transition-state theory on r2SCAN+rVV10 run on amorphous Si3N4 with surface densities of 4.3 NH2 and 4.3 NH per nm², reaction [C2H3O2]* + Hf(NEtMe)4 → NEtMe* + [C2H3O2]Hf(NEtMe)3 (Hf(NEtMe)4 = tetrakis(ethylmethylamido)hafnium) at a full inhibitor layer of acetic acid (bound by AcOH + NH2* → C2H3O2* + NH3; 4.3 per nm²), less one molecule per cell,, surface cell area 1.16 nm², p = 10 Pa (remark: not checked against measurements; crowded by its periodic images; from a constrained structure, not a true saddle; its edge-sharing tetrahedra may be unusually reactive; one patch of a glass that a learned potential made; the slab has a lower form; with estimated vibrations) finished: log10 of the net rate per site in s⁻¹ at 150 °C, ignoring competing reactions = -17.5, log10 of the net rate per site in s⁻¹ at 250 °C, ignoring competing reactions = -15.2, log10 of the net rate per site in s⁻¹ at 350 °C, ignoring competing reactions = -13.6
HSE06 at r2SCAN's lattice run on diamond cubic Si (Fd-3m), interstitial H next to interstitial O, charge -1, Cs symmetry, local vibrational mode: the highest of 5, mainly a stretch of Si-H finished: vibrational wavenumber in the harmonic approximation using a cell with 64 sites and a single k point = 1367 cm-1
PBE0-D3(BJ)//ωB97X-D3(BJ) run on polar dissociation of an isolated Co(CO)(NO) molecule to Co(CO)⁺ and NO⁻ by electron impact (remark: not checked against measurements) finished: 0 K thermochemical limit for the reaction = 8.76 eV
r2SCAN+rVV10 run on wurtzite AlN with Zn on 12.5% of the cation sites and Ge on 12.5% of the cation sites, stress-free, one quasi-random Al36Zn6Ge6N48 cell, single domain (remark: not checked against measurements) finished: e33 piezoelectric coefficient = 1.22 C/m2, e31 piezoelectric coefficient = -0.54 C/m2, e15 piezoelectric coefficient = -0.33 C/m2, effective piezoelectric stress coefficient e31,f of a clamped film = -0.87 C/m2
LDA run on a stack of WSe2, MoSe2 and WSe2 (bottom to top) in AbA BaB AbA stacking, sites lettered from the bottom, anions in capitals, strained to a common lattice (remark: not checked against measurements) finished: in-plane lattice parameter a = 3.250 Å, ΔV (top vacuum − bottom vacuum) = 0.0 mV, 2D electric polarization along the upward surface normal = 0.000 pC/m
PBE0-D3(BJ)//ωB97X-D3(BJ) run on product adduct of the vapor-phase abstraction step TiI4 + CH3 → TiI3 + CH3I, spin doublet (remark: not checked against measurements) finished: H(298 K) − ΣH(free reactants, 298 K) = -74.7 kJ/mol
PBE0-D3(BJ)/SMD//B3LYP-D4 with 12 explicit outer waters run on the aqueous equilibrium [Pt(OH)2(H2O)2] ⇌ [Pt(OH)3(H2O)]⁻ + H⁺ (remark: the same calculation in ωB97M-V/SMD missed its lab check; the method's mean absolute error on like measurements is 2.2 log units) finished: acid ionization constant (pK_a) at 25 °C = 6.9
LAK on r2SCAN geometries run on a-InGaZnO4 cooled at a rate of 3 × 10¹² K/s, Ga atom (neighbours O at 1.87, 1.90 and 1.92 Å; H at 1.53 Å; nearest metal Ga at 2.96 Å; 1.53 Å from the defect) at an O vacancy holding one H (charge -1; as H on metal; the missing O was bonded to 3 Ga; nearest metals Ga at 1.9 Å, Ga at 2.4 Å, Ga at 2.5 Å, Ga at 2.7 Å and Zn at 3.4 Å) (remark: such values missed their lab check; a learned potential made the glass; it may ionize in a larger cell; metals trap two of the electrons, and in HSE06 such forms are almost never as stable as charge +1) finished: C_Q(⁷¹Ga) = -31.1 MHz, asymmetry ηQ of the quadrupole coupling tensor = 0.15
optB88-vdW//rev-vdW-DF2 run on Mo((CH3)3CN)2(N(CH3)2)2 adsorbed on Si-terminated tetragonal MoSi2(112) precovered with 15.7 Si per nm², 1.65 nm² cell (remark: the same calculation in rev-vdW-DF2 missed its lab check on clean surfaces; the surface itself rearranges; the layer rearranges into a lower form than its reference; the search may have missed a lower arrangement of the layer; the layer is metastable; it binds differently on the clean surface) finished: coverage-induced change in adsorption energy from the clean surface (positive if weaker) = -0.13 eV
RPBE//rev-vdW-DF2 run on reaction ring-C6* → chain-C6* on Ru/Si-terminated CsCl-type RuSi(110), chain-C6: a chain of bare carbon atoms, ring-C6: a ring of bare carbon atoms (remark: the surface itself rearranges) finished: energy barrier for the surface reaction from the adsorbed initial state = 1.50 eV
harmonic transition-state theory on r2SCAN+rVV10//rev-vdW-DF2 run on adsorbed TiCl4 + adsorbed Al → adsorbed TiCl3 + adsorbed AlCl on Al-terminated Al3Ti(110) (remark: the same calculation in rev-vdW-DF2 missed its lab check on barriers; may include the slab's own magnetism) finished: lg(k_rev/s⁻¹) at 300 °C, site-normalised, unit coverages = 5.1
ωB97M-V/SMD//B3LYP-D4 run on aqueous cleavage of the Si-C bond of Si(OH)3-C2H5 (a cluster model of a low-k film, as made or after a plasma) by water, 3 further explicit waters, in pure water, dissociative path (remark: this method missed its lab check; the change with temperature is unreliable) finished: Δ‡G at 80 °C (greatest increase from the reactants or any preceding local minimum) = 215.2 kJ/mol, lg(k/s⁻¹) per bond from Eyring theory in pure H2O at 80 °C = -19.0, Δ‡G at 160 °C (greatest increase from the reactants or any preceding local minimum) = 229.5 kJ/mol, lg(k/s⁻¹) per bond from Eyring theory in pure H2O at 160 °C = -14.7
r2SCAN on r2SCAN+rVV10 geometries run on Ru(0001), with a quarter layer of O in hcp hollows (2×2), C atom (in C7H9Ru; bonded to H, 2 C and Ru; one of 4 alike) of the adsorbed product of the step Ru(EtCp)2 → Ru(EtCp)* + EtCp*, coverage 0.99 per nm² (remark: the product may have lower forms) finished: ground-state Bader charge of C = -0.11 e, final-state partial charge on C from Bader analysis, including the charge of the core hole = -1.21 e, adsorbate's uptake of Bader electrons in response to core ionisation (overstates the charge transfer) = 0.85, spread of initial-state C 1s binding-energy shifts over like sites (maximum minus minimum) = 0.08 eV
HSE06 on r2SCAN+rVV10 geometries run on zinc blende Al0.67Sc0.33N with Y on 2.08% of the cation sites, stress-free, one quasi-random Al31Sc16YN48 cell (remark: this method missed its lab check) finished: calculated band gap (counting any defect levels) = 3.89 eV
r²SCAN run on Mo self-diffusion along the Σ13 (431)[-111] symmetric tilt grain boundary in bcc Mo (remark: this method missed its lab check) finished: Em of the Mo vacancy along [-111] = 0.93 eV, Em of the Mo vacancy along [2-57] = 0.93 eV, Mo self-interstitial migration energy along [-111] = 0.54 eV, Mo self-interstitial migration energy along [2-57] = 0.54 eV
r2SCAN+rVV10 run on CoCp2 adsorbed on bare monoclinic ZrO2(-111), molecular adsorption, coverage 0.75 nm⁻² (remark: not checked against measurements) finished: binding energy to the surface (negative if bound) = -1.08 eV
rev-vdW-DF2 with HSE06 band edges run on tetragonal GeSi3 (P-4m2), zirconium dopant on a silicon site, ordered alloy, Wyckoff position 2g with 2 Si and 2 Ge neighbors at an average distance of 2.38 Å, chemical potentials of the pure elements (remark: not checked against measurements) finished: formation energy with the Fermi level at midgap = 1.83 eV, lowest-formation-energy charge state at midgap = 0.00 e
rev-vdW-DF2 run on a layer of atomic O on the Ni-terminated δ-Ni2Si(100) surface, axes b < a < c, 5.7 O atoms/nm² (remark: this method missed its lab check on pure metals; the clean slab may be magnetic; metastable, as a structure with a displaced host atom lies lower) finished: mean adsorption energy per O atom (O taken from gaseous H2O minus H2, negative if exothermic) = -0.18 eV
r2SCAN-D4//ωB97X-D3(BJ) run on the gas-phase dissociative electron attachment e⁻ + SiFClBr2 → SiFBr2 + Cl⁻ (remark: not checked against measurements) finished: 0 K thermochemical limit for the reaction = 0.98 eV
r²SCAN run on amorphous In-Zn oxide (In:Zn = 1:5), Zn atom (bonded to 4 O and 1 H; to 4 O without the defect; 1.91 Å from the defect) at interstitial H (charge -1; as H on metal; nearest metals Zn at 1.7 Å, Zn at 1.9 Å, Zn at 2.3 Å, Zn at 2.6 Å and Zn at 3.1 Å) (remark: not checked against measurements; a learned potential made the glass; usually not the lowest form at this charge; without the cell's charged background, about 0.2 eV higher per unit of positive charge; with the core hole its sign may differ) finished: ΔEB(Zn 1s, initial state) with respect to the pristine-film Zn average = 0.11 eV, ΔEB(Zn 1s, initial state) with respect to the same site in the defect-free cell = 0.00 eV
r2SCAN+rVV10 run on OH adsorbed on chlorinated rutile TiO2(110), with 2.6 terminal Cl and 2.6 bridging Cl per nm², coverage 0.87 per nm², intact (remark: a bond of the surface opens) finished: d_min(O_ads-Ti_surf) = 1.96 Å, minimum H-bond length, adsorbate O-H···Cl (H···acceptor distance) = 2.32 Å, largest change in d(O–H) from the free to the adsorbed molecule = 0.003 Å
r2SCAN+rVV10 run on polar Pca2₁ ZrO2 containing Ca on 3.12% of cation sites together with compensating O-site vacancies on 1.56% of O sites, film orientation (001), +3% biaxial strain, Zr31CaO63 simulation cell, one quasi-random structure (remark: not checked against measurements) finished: cell parameter a = 5.431 Å, lattice constant b = 5.217 Å, c-axis lattice parameter = 5.019 Å
HSE06-D3(BJ)//r2SCAN+rVV10 run on non-crystalline HfO2 with 6.7 surface OH groups per square nanometer, reaction O-H* + HfCp(NMe2)3 → O-Hf(C5H5)(NMe2)2* + HNMe2 (HfCp(NMe2)3 = (cyclopentadienyl)tris(dimethylamido)hafnium) at a full inhibitor layer of acetic acid (bound by AcOH + OH* → C2H3O2* + H2O; 6.7 per nm²), less one molecule per cell,, 1.19 nm² surface unit cell (remark: not checked against measurements; a surface atom is drawn up, over an unknown barrier; from a constrained structure, not a true saddle; one patch of a glass that a learned potential made; the top may be a constrained point on the way into the layer) finished: ETS relative to the separated reactants = 1.88 eV, ETS(inhibited) − ETS(uninhibited), each at its best site = 3.63 eV
DD-r2SCAN run on alpha-Al2O3 (R-3c), Ru on Al's site, net spin 0 μB at charge -1 and 1 μB at charge -2 (remark: one charge is never the lowest (negative U); such values missed their lab check) finished: relaxation energy in charge state -1, from the equilibrium geometry of charge state -2 = 1.77 eV, Huang–Rhys factor in charge state -1, starting from the geometry of charge state -2 = 24, effective vibrational energy ħΩ of the charge -1 state along the -1/-2 configuration coordinate = 66 meV, relaxation energy in charge state -2, from the equilibrium geometry of charge state -1 = 1.75 eV, Huang–Rhys factor in charge state -2, starting from the geometry of charge state -1 = 26, effective vibrational energy ħΩ of the charge -2 state along the -1/-2 configuration coordinate = 60 meV
r2SCAN+rVV10 run on (Mg, Zr)-codoped w-AlN with Mg on 8.33% and Zr on 8.33% of cation sites, film orientation (0001), +1% biaxial strain, Al40Mg4Zr4N48 simulation cell, one quasi-random structure finished: ECN(N) = 3.9, average first-shell bond length of N = 1.924 Å
r2SCAN-D4//PBE0-D3(BJ) run on gas-phase reaction InH2Me → InH + CH4 (remark: not checked against measurements) finished: one-step activation enthalpy at 298 K = 211.6 kJ/mol
GGA-PBEsol run on B2 CuPd (Pm-3m) (remark: not checked against measurements) finished: (ħω_p)² = 35.9 eV²
r2SCAN+rVV10 run on antipolar orthorhombic (Pbca) Hf0.5Zr0.5O2 with Lu on 18.8% of the cation sites and compensating vacancies on 4.69% of the O sites, stress-free, one quasi-random Hf13Zr13Lu6O61 cell (remark: not checked against measurements; the polar phase is strongly distorted; a more distorted form of the stress-free antipolar phase is lower) finished: energy difference from the polar Pca2_1 phase, E − E(Pca2_1) = -15.8 meV per formula unit
RPBE-D3//r2SCAN+rVV10 run on HfI4 adsorbed on α-cristobalite SiO2(101) with 4.9 single silanols per nm², coverage 0.61 per nm², intact (remark: the same calculation in r2SCAN+rVV10 missed its lab check) finished: binding energy to the surface (negative if bound) = -0.81 eV
r²SCAN run on amorphous In-Ga-Zn oxide (In:Ga:Zn = 2:1:1), In atom (with a share of the trapped electrons; neighbours O at 2.11, 2.12 and 2.21 Å; nearest metal Zn at 2.66 Å; 4.05 Å from the defect) at interstitial H (charge -1; as a hydroxyl; nearest metals Zn at 2.5 Å, Zn at 2.6 Å, In at 2.6 Å, In at 2.8 Å and Ga at 2.8 Å) (remark: a learned potential made the glass; metals trap two of the electrons, and in HSE06 such forms are almost never as stable as charge +1; includes a lasting rearrangement of the glass) finished: change in atomic-sphere s occupancy Δns (same atom, with the defect minus without) = 0.15
RPBE ΔSCF on r2SCAN+rVV10 geometries run on bare NiAl(110), Si atom (in Cl5Si2; bonded to 2 Cl and Si, and to Ni of the surface) of reacted Si2Cl6 (split into Cl5Si2 (on Ni) and Cl (on Al and Ni)), coverage 1.08 per nm² (remark: its lab check passed, but had no case like this; other products may be lower) finished: Si 2p3/2 XPS peak position on a Fermi-referenced binding-energy scale calibrated with one measured line = 100.96 eV
r²SCAN run on V_Si near the interface of SiO2 on the polar faces of 4H-SiC, 3.2 Å into the 4H-SiC from interface 1, the Si face, (0001), of 4H-SiC against SiO2, at a site bonded to 4 C, Fermi level at the VBM of 4H-SiC, against Si (remark: one site in one model; the defect moves or rebonds away from this site; not checked against measurements) finished: formation energy of the defect with charge q = +2 = 5.19 eV, formation energy of the defect with charge q = +1 = 5.97 eV, formation energy of the defect with charge q = 0 = 7.58 eV